Simulation summary

## YGa3N4 (Pmmm)
DFT (PBEsol) results
mass density: 6.798 g/cm3
mean nearest-neighbour distance: 2.141 Å
a: 3.095 Å
lattice parameter b: 4.549 Å
lattice parameter c: 6.144 Å
average distance from the Ga site to its 6 nearest neighbors: 2.188 Å

## Pb2TiSnO6 (I4mm), +1.5% (001) biaxial strain
DFT (PBE) results
strain perpendicular to the (001) plane: -3.175 %

## TaNbSe5 (Pm)
rSCAN results
remark: doubtful: it includes the strain energy of another functional's geometry
ΔE_f: -0.48 eV/atom

## C2Si3 (Cm)
DFT (PBEsol) results
atomic volume: 11.9 Å³/atom